We ran r2SCAN+D3(BJ)+SOC on an atomically thin sheet of LaH<sub>2</sub>I (space group P-3m1) (layer count 2) and found that its IP is 6.3 eV.
We ran PBEsol on the (11-20) surface of RhCoPt2 (space group R-3m) (8.1 Å film) and found that its mean nearest-neighbor separation is 2.529 angstrom, its separation of the film's two opposite outermost atomic planes is 6.646 angstrom and its shortest interatomic distance d<sub>min</sub> is 2.412 angstrom.
When a (0 0 1) slab of MgY<sub>2</sub>Se<sub>3</sub> (space group I4/mmm) (8.6-Å-thick slab) is calculated with r2SCAN+SOC, the electron work function is 2.1 eV.
We ran r²SCAN on a (0 1 0) slab of Ti<sub>3</sub>MoGa<sub>2</sub> (space group Cmmm) (12.9-Å-thick slab) and found that its N(E) within ~0.2 eV of E<sub>F</sub> is 0.716 states/eV per atom.
We ran PBEsol+D3(BJ) on a (1 0 0) slab of ordered CdSe<sub>0.4</sub>Te<sub>0.6</sub> (space group Imm2) (6.7-Å-thick slab) and found that its IP is 5.4 eV.
We ran LDA on a (0 1 0) slab of Pt<sub>5</sub>Al (space group Cmmm) (11.7-Å-thick slab) and found that its electron work function is 5.8 eV.
When the point defect Ni<sub>Al</sub> in Fe<sub>2</sub>CoAl<sub>4</sub> (space group I4/mmm) (1 out of 16) is calculated with MACE-MPA-0 (machine-learned potential), the substitution energy is 1.2 eV.
When the neutral point defect Cd<sub>Mg</sub> (site 2 of 2) in Mg<sub>2</sub>CdZn<sub>5</sub>O<sub>8</sub> (space group P3m1) (vs. pure elements, 48 atoms/cell) is calculated with MS-PBEl (remark: doubtful: it includes the strain energy of another functional's geometry), the formation energy is 3.8 eV.
When Ni<sub>2</sub>Co<sub>3</sub>Ru<sub>5</sub> (space group Amm2) is calculated with r²SCAN (remark: doubtful: it includes the strain energy of another functional's geometry), the ΔH<sub>mix</sub> relative to NiRu<sub>4</sub> (I4/mmm) and NiCo<sub>4</sub> (I4/mmm) is 104.5 meV per atom.
We ran MACE-MPA-0 (machine-learned potential) on the (100) surface of Ti2PdSi2 (space group P4/mbm) (9.3 Å film) and found that its E<sub>surf</sub> is 2.0 J/m².
When the point defect As<sub>Se</sub> (site 3 of 5) in Mo<sub>3</sub>VSe<sub>7</sub>Te (space group Cm) (1 out of 28) is calculated with rVV10, the substitution energy is 1.2 eV.
When Be<sub>2</sub>Zn<sub>4</sub>TeSe<sub>5</sub> (space group Cm) is calculated with r²SCAN, the transverse sound velocity v<sub>t</sub> of the polycrystalline aggregate is 2.555 km s⁻¹ and the Debye temperature from elastic constants is 303.2 K.